compound & symmetry & theory & remark & result \\
\hline
Cs2CuHg2O4 & P21/m & r²SCAN+rVV10 & the magnetic order is undecided & largest atomic moment 0.07 μB; magnetisation 0.01 T; size of the spin polarisation at Fermi level 5 %; lead of parallel spins over the best other order 3.5 meV per magnetic atom \\
NiP$_2$O$_6$ (nickel(II) metaphosphate) & C2, no. 5 & DFT (PBE) & - & largest atomic moment 1.55 μB; magnetisation 0.00 T; lead of parallel spins over the best other order -4 meV per magnetic atom \\
Ag2CuFeO4 & P2/m & r²SCAN+U & - & largest atomic moment 4.00 μB \\
F5 Mo1 N1 V1 & Pc, no. 7 & r²SCAN+rVV10 & - & largest atomic moment 1.59 μB; magnetisation 0.34 T; lead of parallel spins over the best other order 12 meV per magnetic atom \\
Eu3(OH)F5 & Cm & r2SCAN meta-GGA & the magnetic order is undecided & largest atomic moment 6.76 μB; magnetisation 1.63 T; size of the spin polarisation at Fermi level 100 %; lead of parallel spins over the best other order 2 meV per magnetic atom \\
MnRe2O6 & C2/m & r²SCAN+U & the magnetic order is undecided & largest atomic moment 4.15 μB; magnetisation 0.57 T; size of the spin polarisation at Fermi level 71 %; lead of parallel spins over the best other order 3 meV per magnetic atom \\
Cr1 K1 La1 O6 Ru1 & F$\bar{4}$3m, no. 216 & r2SCAN meta-GGA & - & largest atomic moment 2.11 μB; magnetisation 0.00 T; lead of parallel spins over the best other order -340 meV per magnetic atom \\
Co1 F6 Mn2 & C2/m, no. 12 & r²SCAN+U & - & largest atomic moment 4.27 μB; magnetisation 0.00 T; lead of parallel spins over the best other order -14 meV per magnetic atom \\